| compound | symmetry | case | functional | remark | result |
|---|---|---|---|---|---|
| HgSiSb2 | P4/mmm | - | GGA-PBEsol | - | density of states within about 0.2 eV of the Fermi energy 0.418 states/eV per atom; mean Fermi velocity ⟨v<sub>F</sub>⟩ 9.489 10⁵ m/s |
| TaRu<sub>2</sub>Co | P4/mmm, No. 123 | - | GGA-PBEsol | - | density of states within about 0.2 eV of the Fermi energy 1.111 states/eV per atom; mean Fermi velocity ⟨v<sub>F</sub>⟩ 3.748 10⁵ m/s |
| Ag3Sn | I4/mmm | - | r²SCAN | doubtful | density of states within about 0.2 eV of the Fermi energy 0.239 states/eV per atom; mean Fermi velocity ⟨v<sub>F</sub>⟩ 9.971 10⁵ m/s |
| Mn<sub>5</sub>FeSn<sub>2</sub> | Amm2, No. 38 | +2.4% (010) biaxial strain, out-of-plane dimension fixed | r²SCAN | - | density of states within about 0.2 eV of the Fermi energy 0.809 states/eV per atom; near-E<sub>F</sub> spin polarization -29.87 %; highest spin moment of any atom 3.312 μ_B |
| ordered SnSi<sub>1.5</sub>Ge<sub>0.5</sub>C<sub>2</sub> | Cm, No. 8 | biaxially strained by +3% in the (001) plane | LDA | - | density of states within about 0.2 eV of the Fermi energy 0.088 states/eV per atom |
| SnZrWSe<sub>6</sub> | P3m1, No. 156 | under 6 GPa | LDA | - | density of states within about 0.2 eV of the Fermi energy 0.255 states/eV per atom |
| TiWS<sub>2</sub>Te<sub>2</sub> | P-6m2, No. 187 | under 1 GPa | LDA | - | density of states within about 0.2 eV of the Fermi energy 0.765 states/eV per atom |
| V2HfSi | Fm-3m | - | LDA | doubtful | density of states within about 0.2 eV of the Fermi energy 0.940 states/eV per atom; mean Fermi velocity ⟨v<sub>F</sub>⟩ 1.920 10⁵ m/s |
| TaWS<sub>4</sub> | - | nanosheet, in-plane uniaxial ε = -0.75%, ⊥ shortest lattice translation | GGA-PBE | - | density of states within about 0.2 eV of the Fermi energy 0.412 states/eV per atom |
| La<sub>2</sub>Ti<sub>2</sub>O<sub>5</sub>S | P4/mmm, No. 123 | - | GGA-PBEsol | - | density of states within about 0.2 eV of the Fermi energy 0.368 states/eV per atom |
| RuCo3Si4 | R3 | - | GGA-PBEsol | - | density of states within about 0.2 eV of the Fermi energy 0.604 states/eV per atom; near-E<sub>F</sub> spin polarization -36.75 %; highest spin moment of any atom 0.249 μ_B |
| AuInSTe | R3m | - | r²SCAN+rVV10 | - | density of states within about 0.2 eV of the Fermi energy 0.048 states/eV per atom |
| La2CoHfO6 | Fm-3m | - | r²SCAN | not the ground state | density of states within about 0.2 eV of the Fermi energy 0.519 states/eV per atom; near-E<sub>F</sub> spin polarization -100 %; highest spin moment of any atom 2.691 μ_B |
| KLaMn<sub>2</sub>O<sub>6</sub> | P4/mmm, No. 123 | non-spin-polarized | r²SCAN | - | density of states within about 0.2 eV of the Fermi energy 0.712 states/eV per atom |
| antiperovskite Sc<sub>3</sub>BPb | - | - | MS2 | - | density of states within about 0.2 eV of the Fermi energy 0.230 states/eV per atom |
| GeSi<sub>3</sub>C | Cm, No. 8 | +3% (001) biaxial strain, out-of-plane dimension fixed | GGA-PBEsol | - | density of states within about 0.2 eV of the Fermi energy 0.045 states/eV per atom; ⟨σ<sub>∥</sub>⟩ (tension positive) 7.271 GPa |